Calculations on the gas-phase ion-pair formation e⁻ + SiMe(NCO) → SiMe⁺ + NCO⁻ + e⁻ with PBE0-D3(BJ)//ωB97X-D3(BJ) (remark: not checked against measurements) yield a thermochemical threshold energy at 0 K of 8.44 eV. With r²SCAN, we obtain for an interstitial O2 molecule in amorphous In-Ga-Zn oxide (In:Ga:Zn = 3:2:1) (charge 0, as a triplet O2 molecule, with O bonded to In at 2.63 Å, and O bonded to no metal) (remark: a learned potential made the glass) a O-O bond length of 1.214 Å, a highest harmonic wavenumber of the defect's atoms, with the host held of 1502 cm-1 and a mean Bader charge of that O of -0.08 e.